{"formula": "CuNiCo", "sg": "No. 129", "xc": "rev-vdW-DF2", "remark": "doubtful: it includes the strain energy of another functional's geometry", "formation energy [eV per atom]": 0.0}
{"formula": "Zn3Cd2STe4", "sg": "No. 8", "case": "neutral interstitial hydrogen (H(i)), vs. pure elements, 40 atoms/cell", "xc": "r2SCAN meta-GGA", "formation energy [eV]": 1.1}
{"formula": "TiMo8", "sg": "I4/mmm", "case": "(110) surface, 13.3 Å film", "xc": "DFT (PBEsol)", "remark": "doubtful", "density of states within about 0.2 eV of the Fermi level [states/eV per atom]": 0.788}
{"formula": "Hg2Rb4O (010)", "sg": "No. 12", "case": "6.3 Å thick film", "xc": "DFT (PBEsol)", "surface energy [J/m²]": 0.2}
{"formula": "MnNi2Zn", "sg": "Fm-3m", "case": "(110) surface, 8.0 Å film", "xc": "HISS", "work function [eV]": 4.2}
{"formula": "CrTi2Si2", "sg": "No. 127", "xc": "r2SCAN meta-GGA", "volume [Å³ per atom]": 14}
{"formula": "Tl2Li3Br5", "sg": "No. 12", "xc": "DFT (PBEsol)", "remark": "without LO-TO splitting", "highest zone-center phonon [cm⁻¹]": 344}
{"formula": "chalcopyrite Ga0.5Al0.5As (110)", "sg": "No. 122", "case": "10.0 Å thick film", "xc": "HSE06 hybrid DFT", "mean distance to the nearest neighbour [Å]": 2.441, "distance between the film's outermost nuclei [Å]": 8.483, "shortest distance between two atoms [Å]": 2.418}